DFT results

1. Ni3In2S2 shandite: DFT (PBEsol) E_form -0.5 eV atom⁻¹
2. titanium niobium molybdenum nitride (Ti2NbMoN4) in No. 65: r2SCAN meta-GGA E_form -1.3 eV atom⁻¹
3. LaYO3 (lanthanum yttriate) in No. 156: DFT (PBE) E_form -3.4 eV atom⁻¹
4. HfSiC2 in No. 156: r2SCAN meta-GGA (remark: doubtful) E_form -0.2 eV atom⁻¹